Computed values

Q: What does GGA-PBEsol give for VW2Si4Ge2 (Cm)?
A: The mean nearest-neighbour (NN) distance of silicon for a coordination number of 10 is 2.629 Å and the mean nearest-neighbour (NN) distance of germanium for a coordination number of 10 is 2.640 Å.